DFT results

crystal  symmetry  system  method  remark  result  experiment
ordered TiS0.5Se0.75Te0.75  P3m1, trigonal  with the lattice vectors of Mo4S2Se3Te3  rVV10  -  electronic density of states near the Fermi level (within about 0.4 eV) 0.788 states/eV per atom  -
Nb8Ni2SnSi  P422  -  RPBE  -  electronic density of states near the Fermi level (within about 0.4 eV) 0.859 states/eV per atom  -
RuCuAl4  P4/nmm, tetragonal  ε_biax = +2% in the (001) plane, all other strains zero  DFT (PBE)  -  electronic density of states near the Fermi level (within about 0.4 eV) 0.440 states/eV per atom; total energy per atom referenced to zero strain 9.467 meV/atom; mean in-plane stress σ∥ (positive = tensile) 4.431 GPa  -
Al3B5N8  P3m1, trigonal  under 2 GPa  r2SCAN+D4  -  electronic density of states near the Fermi level (within about 0.4 eV) 0.165 states/eV per atom  -
Ti3W9Al4  C2, monoclinic  (001) biaxial strain, ε = -0.8%  DFT (PBE)  -  electronic density of states near the Fermi level (within about 0.4 eV) 0.720 states/eV per atom; total energy per atom referenced to zero strain 3.179 meV/atom; mean in-plane stress σ∥ (positive = tensile) -3.856 GPa  -
TiPt4Te6Se4  P3m1, trigonal  (0001) biaxial strain, ε = +2.4%  DFT-LDA  doubtful  electronic density of states near the Fermi level (within about 0.4 eV) 0.406 states/eV per atom  -
B2 PdMn  -  (110) biaxial strain, ε = +3%  PW91+SOC  -  electronic density of states near the Fermi level (within about 0.4 eV) 0.582 states/eV per atom; largest on-site spin moment 3.862 Bohr magnetons  unstrained PdMn (CuAuI type, P4/mmm): ordered moment 4.4 μB (for Mn, 298 K, neutron diffraction)
PrCrS3  Pm-3m, cubic  -  DFT (PBEsol)  -  electronic density of states near the Fermi level (within about 0.4 eV) 1.560 states/eV per atom; largest on-site spin moment 2.492 Bohr magnetons  -
TaWS4  P-3m1, trigonal  (0001) biaxial strain, ε = +2.4%  DFT-LDA  doubtful  electronic density of states near the Fermi level (within about 0.4 eV) 0.329 states/eV per atom  -
Ta2TiAl9  Fmmm  -  DFT (PBEsol)  -  electronic density of states near the Fermi level (within about 0.4 eV) 0.272 states/eV per atom  -
Co2NiSi6  Cmmm  -  r2SCAN meta-GGA  -  electronic density of states near the Fermi level (within about 0.4 eV) 0.242 states/eV per atom  -
HfZr2N3  C2/m, monoclinic  -1% uniaxial strain parallel to [001]  DFT (PBEsol)  -  electronic density of states near the Fermi level (within about 0.4 eV) 0.317 states/eV per atom; total energy per atom referenced to zero strain 1.283 meV/atom; uniaxial normal stress (compression negative) -3.594 GPa  -